Calculated properties

InGaZnO₄ (amorphous, low density, 5.24 g/cm³), O atom (bonded to 1 In and 2 Ga; 3.64 Å from the defect) at interstitial H (charge -1; as a hydroxyl; nearest metals In at 2.4 Å, In at 2.5 Å, Zn at 2.6 Å, Zn at 2.8 Å and Ga at 3.1 Å) by HSE06 on r²SCAN geometries (remark: such values missed their lab check; a learned potential made the glass; metals trap two of the electrons, and in HSE06 such forms are almost never as stable as charge +1; includes a lasting rearrangement of the glass) => ¹⁷O NMR quadrupolar coupling parameter C_Q 5.78 MHz